First-principles data

HSE06 (partly with r2SCAN force constants) + T-matrix run on 4H-SiC, Cd_Si, 4H polytype, hexagonal (h) Si site, charge -2 (remark: not checked against measurements; the defect's scattering is probably a little low; a charged defect's resonance can depend on the cell's size; from a small supercell, whose images affect the defect strongly) finished: frequency of the lowest phonon-scattering resonance, sharp or broad, determined from scattering phase shifts = 4.1 THz